DFT results

crystal  symmetry  system  method  result
Ca-Pt-Zn compound Ca2Pt4Zn3  #64  (011) face  r²SCAN  surface formation energy 1.30 J m-2
Pb3ZrTi2O9  Pmm2  Sb on Zr's site  the study of a defect (r²SCAN, along one configuration coordinate)  FWHM of the defect emission band at 300 K 0.51 eV; HR factor of the defect 7.4